Calculated properties

Calculations on the band of the O-H stretch of OH bonded to Hf and Si (one mode per cell) at the reacting site after the step O-HfCl3* + MeNH2 → O-HfCl2(NHMe)* + HCl (earlier: HfCl4 binds at O-H and loses Cl as HCl) on Q³ α-cristobalite SiO2(101) surface (4.9 SiOH nm⁻²) (1.6 nm² cell) with rev-vdW-DF2 (remark: the product may have lower forms) yield an average length of the bonds undergoing the stretching vibration of 0.981 Å.